We ran GW (G0W0 from r²SCAN) on Na2MnSiSe4 [P-4] (-0.5% biaxial strain in the (100) plane) and found that its calculated VBM–CBM gap is 3.15 eV.
When MgTiRh4Zn2 [P4/mmm] (P4/mmm order with 67% unlike pairs) is calculated with hybrid DFT (HSE06), the calculated VBM–CBM gap is 0.00 eV.
When KNaBeGeBr6 [R3] is calculated with DFT (r2SCAN), the mean atomic volume is 33.0 Å³/atom.
When K₄Pt₂Te₃Se [#8] is calculated with DFT-PBEsol, the directional harmonic mean hole mass ⟨1/mh*⟩⁻¹ is 1.429 m0.
We ran MGGAC on In₄AlP₄Sb [#44] (at 1 GPa) (remark: doubtful) and found that its extinction coefficient κ (λ = 589 nm) is 0.120.
When La8W2Te4SeS [C2/m] is calculated with DFT (r2SCAN), the mean density of states in a window of roughly ±0.4 eV centred on EF is 0.703 states/eV per atom, the GH is 27.31 GPa, the modulus of elasticity (Hill average) is 70.26 GPa, the VRH Poisson's ratio is 0.286, the longitudinal acoustic velocity (polycrystalline average) is 3.652 km/s and the transverse acoustic velocity vT in polycrystalline form is 1.998 km/s.
When CrCo8 [I4/mmm] is calculated with DFT (r2SCAN), the calculated VBM–CBM gap is 0.00 eV.
When In₃Ba₂SrAsSb₂ [#38] is calculated with SCAN, the mean density of states in a window of roughly ±0.2 eV centred on EF is 0.413 states/eV per atom.